Computed values

Compound	Symmetry	Case	measured	Functional	Remark	Computed E<sub>gap</sub> [eV]
C<sub>3</sub>H<sub>5</sub>N<sub>3</sub>O<sub>8</sub>	#36	under biaxial strain of -1.5% in the (001) plane, other dimensions fixed	-	HSE06+D3(BJ)	-	5.57
In<sub>3</sub>Ga<sub>4</sub>AlN<sub>8</sub>	#6	-	-	PBEsol	-	0.76
Co<sub>2</sub>B	#140	-	band gap = 0 eV (a metal, no gap)	HSE12s	doubtful: it relaxed to a cell whose proportions differ from the given one's by over 8%	0.00
Ag2CuIn	P3m1	at 4 GPa	-	r2SCAN	-	0.00
Nb<sub>8</sub>CuNi<sub>3</sub>Ga<sub>12</sub>	#166	constrained to the Nb<sub>8</sub>CuNi<sub>3</sub>Al<sub>12</sub> lattice	-	BEEF-vdW	-	0.00
Mg2RhAl3	R-3m	at 10 GPa	-	HSE03	-	0.00
Hf3S3Se2Te	P3m1	-	-	HSE03	-	0.00
Sc2TiO5	Cmcm	+2.4% biaxial strain in the (001) plane	-	HSE06	-	4.79
MgAl<sub>10</sub>O<sub>16</sub>	#160	-	-	HSE06	-	6.59
SrZrO<sub>3</sub>	#161	constrained to the SrTiO<sub>3</sub> lattice	-	DD-RSH-CAM	-	7.16
Ca<sub>2</sub>MnBiO<sub>6</sub>	#12	uniaxially strained by -0.8% along [010]	-	HSE06	-	0.00
LiZrPtGa	#216	-	-	HSE06	-	1.82
SrPt<sub>2</sub>SiGe	#107	-	-	LDA	-	0.00
orthorhombic PdSi	-	-	band gap = 0 eV (B31, a metal, no gap)	HSE12s	-	0.00
SeO<sub>2</sub>	#141	-	-	optB88-vdW	-	0.20
La4CoNi3O10	P-1	-	-	HSE06	-	2.81